| formula | symmetry | case | theory | hole mass (harmonic mean over directions) [m_e] |
|---|---|---|---|---|
| tetragonal scandium niobate (ScNbO$_{4}$) | P$\bar{4}$m2 | at 4 GPa | LDA | 1.296 |